Simulation summary

H-Ge(111) surface with each top Ge atom singly terminated, etch step (*Ge)SiBr3 + HF(g) → *GeH + SiBr3F(g) (HF breaking the last Si-Ge back bond), in-plane cell area of 1.25 nm²; rev-vdW-DF2//r²SCAN+rVV10 (remark: r2SCAN+rVV10 missed its lab check on barriers); activation energy from the adsorbed state: 1.77 eV; transition-state energy relative to the separated reactants: 1.56 eV; transition-state energy relative to the adsorbed products: 2.35 eV